Calculated properties

Compound, Case, Theory, Remark, Result
SiF adlayer on Si-terminated TiSi2 (C54) (111), surface cell area 1.36 nm², RPBE//rev-vdW-DF2, not checked against measurements; the surface itself rearranges, "average formation energy ΔE_form per adsorbed species at 11.7 adsorbates/nm², with gaseous HF, SiH4 and H2 as references -0.74 eV"
cyclopentadienyl overlayer on TaSi2(10-12) (Si-terminated), surface cell area 2.04 nm², r2SCAN+rVV10//rev-vdW-DF2, not checked against measurements; the surface itself rearranges, "average formation energy per adsorbate at a coverage of 5.4 nm⁻², relative to gas-phase CH4 and H2 6.66 eV"
an adlayer of MoCp on Si-terminated tetragonal MoSi2(112), 1.24 nm² cell, RPBE//rev-vdW-DF2, "not checked against measurements; a forced packing, past saturation", "ΔEf per adsorbate at 4.8 nm^-2 vs. Mo(s), CH4(g), H2(g), mean 6.46 eV"
an adlayer of CH3C on Al-terminated RuAl(100), 1.07 nm² cell, rev-vdW-DF2, not checked against measurements, "average formation energy per adsorbate at a coverage of 7.4 nm⁻², relative to gas-phase CH4 and H2 2.75 eV; average formation energy per adsorbate at a coverage of 8.4 nm⁻², relative to gas-phase CH4 and H2 2.79 eV"
Al(CH3)/Ru(10-11), surface cell area 0.93 nm², RPBE//rev-vdW-DF2, "not checked against measurements; at best metastable in rev-vdW-DF2; a forced packing, past saturation", "ΔEf per adsorbate at 11.9 nm^-2 vs. Al(s), CH4(g), H2(g), mean 0.11 eV; ΔEf per adsorbate at 13.0 nm^-2 vs. Al(s), CH4(g), H2(g), mean 0.39 eV"
layer of adsorbed CH3O on Si-terminated TiSi(210) (lattice parameters b < c < a), surface cell area 0.97 nm², rev-vdW-DF2, "not checked against measurements; the surface itself rearranges; at best metastable in rev-vdW-DF2; may be far too high, as forms that rebuild the surface were set aside", "average formation energy ΔE_form per adsorbed species at 14.4 adsorbates/nm², with gaseous CH4, H2O and H2 as references 1.19 eV"
CH2CHCH2/Mo(111), surface cell area 1.2 nm², rev-vdW-DF2, -, "average formation energy per adsorbate at a coverage of 5.8 nm⁻², relative to gas-phase CH4 and H2 2.20 eV"
an adlayer of SiCl on Si-terminated CoSi2(111), 1.12 nm² cell, RPBE//rev-vdW-DF2, not checked against measurements; the surface itself rearranges, "average formation energy ΔE_form per adsorbed species at 11.7 adsorbates/nm², with gaseous SiH4, HCl and H2 as references -0.10 eV"
layer of N adatoms on the (111) surface of Ni, surface cell area 0.85 nm², r2SCAN+rVV10//rev-vdW-DF2, not checked against measurements; lies above a mixture of thinner and denser layers in rev-vdW-DF2; its magnetic state may differ from rev-vdW-DF2's, "average formation energy per adsorbate at a coverage of 11.8 nm⁻², relative to gas-phase N2 0.20 eV; average formation energy per adsorbate at a coverage of 17.7 nm⁻², relative to gas-phase N2 1.18 eV"
an adlayer of CH3O on Al/Ni-terminated NiAl(110), 0.94 nm² cell, rev-vdW-DF2, not checked against measurements; the surface itself rearranges, "average formation energy ΔE_form per adsorbed species at 8.5 adsorbates/nm², with gaseous CH4, H2O and H2 as references 0.25 eV; average formation energy ΔE_form per adsorbed species at 9.6 adsorbates/nm², with gaseous CH4, H2O and H2 as references 0.33 eV"
BH/Ir(211), surface cell area 1.09 nm², optB88-vdW//rev-vdW-DF2, -, "average formation energy per adsorbate at a coverage of 0.9 nm⁻², relative to gas-phase BH3 and H2 -2.33 eV; average formation energy per adsorbate at a coverage of 5.5 nm⁻², relative to gas-phase BH3 and H2 -2.16 eV; average formation energy per adsorbate at a coverage of 9.1 nm⁻², relative to gas-phase BH3 and H2 -2.01 eV; average formation energy per adsorbate at a coverage of 11.0 nm⁻², relative to gas-phase BH3 and H2 -1.96 eV; average formation energy per adsorbate at a coverage of 16.4 nm⁻², relative to gas-phase BH3 and H2 -1.79 eV; average formation energy per adsorbate at a coverage of 18.3 nm⁻², relative to gas-phase BH3 and H2 -1.68 eV"
adlayer of iPr-amd on Al/Co-terminated CoAl(110), "1.6 nm² cell, iPr-amd: N,N'-diisopropylacetamidinate", RPBE//rev-vdW-DF2, not checked against measurements, "average formation energy ΔE_form per adsorbed species at 1.3 adsorbates/nm², with gaseous CH4, NH3 and H2 as references 9.03 eV; average formation energy ΔE_form per adsorbed species at 1.9 adsorbates/nm², with gaseous CH4, NH3 and H2 as references 9.50 eV"
layer of N(CH3)2 adsorbates on the mixed Sc–Si termination of ScSi(010) (axis convention c < a < b), surface cell area 1.16 nm², optB88-vdW//rev-vdW-DF2, not checked against measurements, "average formation energy ΔE_form per adsorbed species at 0.9 adsorbates/nm², with gaseous CH4, NH3 and H2 as references 0.58 eV; average formation energy ΔE_form per adsorbed species at 1.7 adsorbates/nm², with gaseous CH4, NH3 and H2 as references 0.56 eV; average formation energy ΔE_form per adsorbed species at 2.6 adsorbates/nm², with gaseous CH4, NH3 and H2 as references 0.56 eV; average formation energy ΔE_form per adsorbed species at 3.4 adsorbates/nm², with gaseous CH4, NH3 and H2 as references 0.54 eV; average formation energy ΔE_form per adsorbed species at 5.2 adsorbates/nm², with gaseous CH4, NH3 and H2 as references 0.65 eV"
adlayer of OH on Si-terminated IrSi(011) (axes b < a < c), surface cell area 1.57 nm², rev-vdW-DF2, "not checked against measurements; the surface itself rearranges; at best metastable in rev-vdW-DF2; may be far too high, as forms that rebuild the surface were set aside; the thin slab's top layer has slid", "average formation energy per adsorbate at a coverage of 15.9 nm⁻², relative to gas-phase H2O and H2 -0.46 eV"
SiF adlayer on Si-terminated Mo3Si(110), surface cell area 1.35 nm², RPBE//rev-vdW-DF2, "not checked against measurements; at best metastable in rev-vdW-DF2; a forced packing, past saturation", "average formation energy ΔE_form per adsorbed species at 14.0 adsorbates/nm², with gaseous HF, SiH4 and H2 as references -0.46 eV"
NH adlayer on the Ni-terminated δ-Ni2Si(100) surface (lattice parameters b < a < c), surface cell area 1.05 nm², rev-vdW-DF2, not checked against measurements; the surface itself rearranges, "average formation energy per adsorbate at a coverage of 11.5 nm⁻², relative to gas-phase NH3 and H2 0.40 eV; average formation energy per adsorbate at a coverage of 13.4 nm⁻², relative to gas-phase NH3 and H2 0.54 eV"